First-principles data

| Formula | Case | Method | Remark | Result |
|---|---|---|---|---|
| AlN (aluminium nitride) | silicon on the nitrogen site (Si_N), charge +2, spin 3/2, about C3v symmetry, nucleus: Al with 4 N at 1.86 to 2.11 Å, 1 Si at 2.42 Å and 3 Al at 2.61 Å, 2.42 Å from the atom with the most spin | DD-PBE0 on HSE06 geometries | - | e²qQ/h of ²⁷Al 12.5 MHz; local spin population from Voronoi analysis 0.073 electrons |
| HfO2, polar orthorhombic Pca21 structure, O sublattice 1.56% vacant with no charge compensation | (111) film at 0% biaxial strain, Hf32O63 cell, uniform polarization reversal with the polar and spacer layers swapping roles | DFT-r2SCAN | not checked against measurements | reaction energy of polarization switching, E_final − E_initial, without dopant rearrangement 8.4 meV per formula unit; c-axis spontaneous polarization, half the polarization change on switching 52.6 μC cm⁻² |